Calculated properties

crystal & space group & method & cell volume per atom [Å^3/atom] \\
\hline
Al$_2$LuLaO$_6$ & #51 & GGA-PBE & 10.7 \\